With r2SCAN+rVV10, we obtain for AlO6SbSr2 [Fm-3m, no. 225] an average volume per atom of 11.6 Å3/atom. Calculations on InMgPt [F-43m, no. 216] with DFT (r2SCAN) yield a mass per unit volume of 8.81 g/cm³, an energy relative to the most stable decomposition products of 2 meV/atom, an atomization energy per atom of 3.94 eV atom⁻¹ and a DOS(E_F) of 0.42 per eV per atom. Calculations on Si, doped with 10^19.9 cm⁻³ B, grown at 1200 °C with VASP (PBEsol with hybrid band edges) yield a log₁₀(p/cm⁻³) of 19.90, an acceptor depth of 0.0274 eV and a supersaturation of the dopant of -0.0294 eV. Calculations on Ga2Th(11-20) [P6/mmm, no. 191] with DFT (PBE) yield a surface energy σ of 1.27 J m⁻².